Simulation summary

| formula | symmetry | case | method | remark | result |
|---|---|---|---|---|---|
| rhombohedral Hf3Zr4TiN8 | R-3m | Se dopant on a N site (Se(N)) (next to 3 Hf and 3 Zr), substitution level 1/16 | r2SCAN+SOC | - | density of states within about 0.4 eV of the Fermi energy 0.342 states/eV per atom |
| Hf5Ru4Ni | P4/mmm | - | MACE-MPA-0 (machine-learned potential) | - | E_form -0.73 eV/atom |
| monoclinic CdHgZn2Te4 | Pm | - | DFT (r2SCAN) | - | E_form -0.46 eV/atom |
| tetragonal K2NaCdF6 | I4/m | Al dopant on a Cd site (Al(Cd)), substitution level 1/4 | DFT (LDA) | doubtful: it includes the strain energy of another functional's geometry | substitution energy E_sub -9.38 eV |
| orthorhombic AgCu2PS4 | Pmn21 | Ni dopant on an Ag site (Ni(Ag)), substitution level 1/4 | HSE12s | - | calculated widest gap in the density of states around E_F 2.292 eV; calculated HOMO-LUMO gap 2.292 eV; total spin moment m_s of the cell 1 μB; largest local spin magnetic moment μ_spin 0.961 μB |
| IrZn2Ge | - | (0001) film, about 8 Å thick (on the ordered crystal's own axes), with Cd for the outermost Zn | hybrid DFT (HSE06) | - | work function 2.99 eV |
| tetragonal IrCoNi2Al4 | I4mm | (100) surface, thickness t = 8.0 Å | DFT (PBEsol) | - | surface energy γ 1.98 J/m^2 |
| Mo3VSe8 | Pmm2 | neutral Se vacancy (site 2 of 4), 24-atom cell | rMS-RPBEl | - | spin polarization near the Fermi level -9.16 %; total spin moment m_s of the cell 1.74 μB; largest local spin magnetic moment μ_spin 1.169 μB |